Calculated properties

* one In atom filling a single Ti vacancy 3.1 Å beneath the Si/Ti-terminated (210) facet of TiSi, lattice constants b < c < a: r2SCAN+rVV10 on rescaled rev-vdW-DF2 geometries (remark: the same calculation in rev-vdW-DF2 missed its lab check on pure metals) substitution energy of In for Ti (In referenced to gas-phase InH3 minus 3/2 H2, Ti to solid Ti) 1.68 eV, impurity segregation energy, E(this site) − E(same site type 5.1 Å deep) -0.48 eV
* one Sc atom filling a single Si vacancy 1.9 Å beneath the Co/Si-terminated (110) facet of CoSi2: RPBE on rescaled rev-vdW-DF2 geometries (remark: the same calculation in rev-vdW-DF2 missed its lab check on pure metals) substitutional formation energy E_form (Sc supplied by solid scandium, Si removed to solid silicon) 0.32 eV, impurity segregation energy, E(this site) − E(same site type 3.8 Å deep) 0.02 eV
* Bi-for-Ta substitution in amorphous Ta50C25N25, site average: r2SCAN (remark: not checked against measurements; a learned potential made the glass) energy of substitution with Bi and Ta chemical potentials taken from the bulk elements 4.82 eV
* Sb on Ni's site in amorphous Ni50Zr50, mean over sites: PBEsol on r2SCAN geometries (remark: not checked against measurements; a learned potential made the glass; only 2 sites gave a value) energy of substitution with Sb and Ni chemical potentials taken from the bulk elements -0.23 eV